First-principles data

- AgAlCl4 [I-4, tetragonal]: r²SCAN+rVV10 volume per atom 26.6 Å3/atom